r²SCAN+D3(BJ) gives P₂S₃ (Pnma) a D_calc of 2.581 g/cc, a mean nearest-neighbour distance of 2.133 angstrom, an a-axis length of 10.89 angstrom, a unit-cell parameter b of 3.327 angstrom, a c-axis length of 11.23 angstrom and a P-site bond distance averaged over the first neighbor shell of 2.305 angstrom.
r2SCAN meta-GGA predicts that Sr₄CoAg₃ (R-3m) (remark: not the ground state) has a D_calc of 5.218 g/cc, a mean nearest-neighbour distance of 3.327 angstrom, an a-axis length of 5.484 angstrom, a c-axis length of 26.87 angstrom and a mean distance d_avg of the 8 nearest atoms from the Co site of 3.347 angstrom.
GGA-PBEsol predicts that cubic Heusler Mn₃Ge (remark: doubtful) has a D_calc of 8.643 g/cc, a mean nearest-neighbour distance of 2.456 angstrom, an a-axis length of 5.672 angstrom and a mean distance d_avg of the 8 nearest atoms from the Mn site of 2.456 angstrom.
r2SCAN meta-GGA predicts that Mn₄Co₅ (I4/mmm) has a D_calc of 7.808 g/cc, a mean nearest-neighbour distance of 2.435 angstrom, an a-axis length of 8.723 angstrom, a c-axis length of 2.876 angstrom and a mean distance d_avg of the 8 nearest atoms from the Mn site of 2.549 angstrom.
GGA-PBEsol predicts that Fe₂Ir₅ (Immm) (remark: not the ground state) has a D_calc of 19.25 g/cc, a mean nearest-neighbour distance of 2.621 angstrom, an a-axis length of 2.675 angstrom, a unit-cell parameter b of 3.721 angstrom, a c-axis length of 18.59 angstrom and a mean distance d_avg of the 12 nearest atoms from the Ir site of 2.657 angstrom.
HSE06 hybrid DFT gives NaBiHf₂O₆ (C2/m) a D_calc of 6.791 g/cc, a mean nearest-neighbour distance of 2.046 angstrom, an a-axis length of 11.21 angstrom, a unit-cell parameter b of 5.711 angstrom, a c-axis length of 5.674 angstrom and a conventional-cell β of 112.7 °.
r2SCAN meta-GGA gives LaY₂RhPd₂Ge₃ (Amm2) a D_calc of 7.902 g/cc, a mean nearest-neighbour distance of 2.749 angstrom, an a-axis length of 3.899 angstrom, a unit-cell parameter b of 12.62 angstrom, a c-axis length of 7.261 angstrom and a mean distance d_avg of the 12 nearest atoms from the Ge site of 3.033 angstrom.
r2SCAN meta-GGA gives PbZn₃S₄ (R3m) a D_calc of 4.888 g/cc, a mean nearest-neighbour distance of 2.391 angstrom, an a-axis length of 3.868 angstrom, a c-axis length of 41.81 angstrom and a S-site bond distance averaged over the first neighbor shell of 2.351 angstrom.
GGA-PBEsol predicts that FeCo5Cd2 (I4/mmm) has a D_calc of 9.453 g/cc, a mean nearest-neighbour distance of 2.472 angstrom, an a-axis length of 3.984 angstrom, a c-axis length of 12.74 angstrom and a mean distance d_avg of the 14 nearest atoms from the Cd site of 2.822 angstrom.
r2SCAN meta-GGA gives Fe₂Li₆CuAg (Cm) a D_calc of 3.618 g/cc, a mean nearest-neighbour distance of 2.562 angstrom, an a-axis length of 11.04 angstrom, a unit-cell parameter b of 2.764 angstrom, a c-axis length of 9.863 angstrom and a conventional-cell β of 97.78 °.
r2SCAN meta-GGA gives Hf₄CuNi₃Ge₈ (I-42m) a D_calc of 10.08 g/cc, a mean nearest-neighbour distance of 2.555 angstrom, an a-axis length of 5.356 angstrom, a c-axis length of 17.63 angstrom and a mean distance d_avg of the 8 nearest atoms from the Ni site of 2.530 angstrom.
HSE06+D3 gives ZnAl₂S₄ (P-3m1) a D_calc of 2.897 g/cc, a mean nearest-neighbour distance of 2.259 angstrom, an a-axis length of 3.656 angstrom, a c-axis length of 24.52 angstrom and an Al-site bond distance averaged over the first neighbor shell of 2.394 angstrom. Experimentally, ZnAl2S4 (P63mc) has a density of 2.6 g/cm³.